{"formula": "monoclinic Al2SnGeSe3S", "sg": "Cm", "xc": "HSE06", "heat of formation [eV/atom]": -0.63}
{"formula": "tetragonal Rb2WOCl5", "sg": "I4mm", "xc": "BLYP", "DOS within ~0.2 eV of E_F [states/eV per atom]": 0.444}
{"formula": "rhombohedral In3Al2P2As3", "sg": "R3m", "case": "-0.5% biaxial strain in the (0001) plane", "xc": "HSE06", "volume per atom [Å^3/atom]": 24.9}
{"formula": "orthorhombic Mg2SO", "sg": "Cmmm", "case": "+1.8% shear strain between [010] and [100]", "xc": "PBE0", "calculated lowest direct band-gap energy E_dir [eV]": 3.996}
{"formula": "tetragonal Pt2AuZn3", "sg": "P4/mmm", "xc": "MACE-MPA-0 (machine-learned potential)", "heat of formation [eV/atom]": -0.45}
{"formula": "Cu2CdGeTe4", "sg": "I-42m", "case": "+0.8% uniaxial strain along [001]", "xc": "AM05", "volume per atom [Å^3/atom]": 28.3}
{"formula": "triclinic MgHg3Zn2S2Se4", "sg": "P1", "xc": "LDA", "remark": "doubtful: the gap is so narrow that the bands may be inverted", "electron effective mass [m₀]": 0.05}
{"formula": "monoclinic Li2ThSnSe4", "sg": "P2/m", "case": "-2% biaxial strain in the (001) plane", "xc": "PBEsol", "remark": "doubtful", "average high-frequency dielectric constant": 9.689, "long-wavelength index of refraction (isotropic average)": 3.113}